DFT results

1. Ba2CrP2O9 [P21/m]: PBE+U enthalpy of formation -2.98 eV/atom
2. TaWSi4 [C2/m]: PBE+SOC DOS within ~0.2 eV of EF 0.242 states/eV per atom
3. C2 Mn2 Os1 [No. 127]: DFT (PBE) volume per atom 9.9 Å^3/atom
4. HfWCSi [R3m], -2% uniaxial strain along [1-100]: MACE-MPA-0 (machine-learned potential) volume per atom 14.0 Å^3/atom
5. Ag2 Ga1 Te4 V1 [No. 82], uniaxial [001] strain of +1%: BLYP magnetization M 0.25 Bohr magnetons per atom
6. Ga2Te2ClI, sheet, +0.75% biaxial strain in its plane: rSCAN (remark: doubtful) ionization potential (IP) 6.39 eV
7. La5Bi3 [P63/mcm]: SCAN (remark: doubtful: it includes the strain energy of another functional's geometry) enthalpy of formation -0.98 eV/atom
8. Al5 Co3 Rh2 [No. 187]: PET-OMat-S (machine-learned potential) stiffness matrix element C44 15.64 GPa, Poisson's ratio (Voigt–Reuss–Hill average) 0.360, aggregate compressional wave velocity VP 4.975 km/s, transverse elastic wave velocity in the polycrystal 2.328 km/s, Debye characteristic temperature from elastic data 323.2 K